Computed values

Ir<sub>2</sub>Si (iridium silicide) in Pnma, gap: HSE06, wavelength: 248, period: 100, width: 30, height: 150 by PBEsol, with independent particles → optical constant n of the film at a wavelength of 248 nm 2.47, optical constant k of the film at 248 nm 2.31